DFT results

## fcc Ir(110) with 8.0 O atoms per nm², deposited at random and annealed, mean of 2 samples, 125 Å² surface cell
PBEsol + Boltzmann transport results
remark: the same calculation in r2SCAN missed its lab check
diffuse scattering fraction 1 - p (0 for specular scattering): 0.568
resistivity increase due to surface scattering times film thickness, per surface, for thick films, averaged over the direction of current flow: 3.95 μΩ cm nm
Δρ·d per surface, thick-film limit, I ∥ [1-10]: 3.00 μΩ cm nm
Δρ·d per surface, thick-film limit, I ∥ [001]: 4.90 μΩ cm nm

## D022 Al3Ti(112) with one adsorbed N atom per cell, 110 Å² surface cell
PBEsol + Boltzmann transport results
remark: the same calculation in r2SCAN missed its lab check on pure metals
diffuse scattering fraction 1 - p (0 for specular scattering): 0.883
resistivity increase due to surface scattering times film thickness, per surface, for thick films, averaged over the direction of current flow: 22.26 μΩ cm nm
Δρ·d per surface, thick-film limit, I ∥ [11-1]: 25.83 μΩ cm nm
Δρ·d per surface, thick-film limit, I ∥ [1-10]: 18.71 μΩ cm nm
σ_diff per defect: 18.5 Å²
increase in ρt over the clean surface, normalized to 1 defect per nm²: 4.68 μΩ cm nm